T-phase (P42/nmc) Hf0.5Zr0.5O2 (101) film with 6 layers of metal ions and vacuum on both sides, indexed on a 3.6 × 3.6 × 5.2 Å cell, Hf and Zr in alternate planes, bare, doped with 1 La for Hf and 1 interstitial H per 45 Å² cell, dopants in the outermost cation layer / LDA on r2SCAN+rVV10 geometries (remark: the same calculation in r2SCAN+rVV10 missed its lab check; the doped film is only metastable with the dopants in the middle) / dopant segregation energy (mid-film reference, negative when segregation is favored) -2.727 eV per La
polar o-phase (Pca21) HfO2 (001) film with 6 layers of metal ions and vacuum on both sides, polar axis c, 1×2 cell, with 2 × (OH⁻ added on the positive face and H⁺ added on the negative face), doped with 1 La for Hf and 1 F for O per 52 Å² cell, dopants in the outermost cation layer at the polarization's negative face / one-shot HSE06 on r2SCAN+rVV10 orbitals and geometries (remark: the same calculation in r2SCAN+rVV10 missed its lab check) / dopant segregation energy (mid-film reference, negative when segregation is favored) -1.963 eV per La